{"compound": "amorphous InGaZnO4 of low density (5.24 g/cm³)", "system": "O atom (bonded to 2 Ga and 1 Zn; 2.74 Å from the defect) at interstitial H (charge -1; as H on metal; nearest metals Zn at 1.7 Å, Zn at 1.8 Å, Zn at 2.9 Å, In at 3.0 Å and Ga at 3.6 Å)", "method": "HSE06 on r²SCAN geometries", "remark": "such values missed their lab check; a learned potential made the glass; usually not the lowest form at this charge; includes a lasting rearrangement of the glass", "quadrupole coupling C_Q of ¹⁷O [MHz]": 5.91}